Q: What does r2SCAN meta-GGA give for Ru4Ga4Ge4Si (Cmce)?
A: The net magnetic moment μ is 0.00 Bohr magnetons per atom.

Task: estimate the r2SCAN meta-GGA result for La2PdO4 (Cmce).
Answer: net magnetic moment μ 0.00 Bohr magnetons per atom

Q: What does GGA-PBEsol give for Ta3Ge (Cmcm)?
A: The net magnetic moment μ is 0.00 Bohr magnetons per atom.

Task: estimate the r2SCAN meta-GGA result for Sr2Ti5O12 (Amm2).
Answer: net magnetic moment μ 0.00 Bohr magnetons per atom

Task: estimate the r2SCAN meta-GGA result for MgBe2H6 (P-31m).
Answer: net magnetic moment μ 0.00 Bohr magnetons per atom

Task: estimate the r2SCAN meta-GGA result for Cs2NaFeF6 (Fm-3m).
Answer: net magnetic moment μ 0.00 Bohr magnetons per atom

Q: What does r2SCAN meta-GGA give for SrBeSi (P63/mmc)?
A: The net magnetic moment μ is 0.00 Bohr magnetons per atom.

Q: What does HSE06 hybrid DFT give for Pb2FeOsO6 (Imma) (remark: the magnetic order is undecided)?
A: The net magnetic moment μ is 0.00 Bohr magnetons per atom.

Q: What does r2SCAN+rVV10 give for Tl2Cu2SiTe4 (Ibam)?
A: The net magnetic moment μ is 0.00 Bohr magnetons per atom.

Task: estimate the r2SCAN+rVV10 result for Cs3TaTe2S2 (Pnma).
Answer: net magnetic moment μ 0.00 Bohr magnetons per atom

Task: estimate the r2SCAN+rVV10 result for Bi5O5ICl4 (P4/ncc).
Answer: net magnetic moment μ 0.00 Bohr magnetons per atom

Q: What does r2SCAN meta-GGA give for FeCo2 (I4/mmm)?
A: The net magnetic moment μ is 2.19 Bohr magnetons per atom.